DFT results

* β-Si3N4(0001) slab functionalized with F (6.0 nm⁻²) and NH (6.0 nm⁻²), with HF subsequently adsorbed at 4.0 nm⁻², simulation cell with a 1.50 nm² cross-section parallel to the surface: r2SCAN+rVV10 (remark: a rebuilt layer, which a real surface needn't reach; from a provisional projection) average Si-N back-bond ICOHP before surface modification (bonds that stay intact, surface Si that receives 1 added F) -8.06 eV, mean ICOHP per intact Si–N back bond in the modified surface, surface Si carrying 1 added F -8.37 eV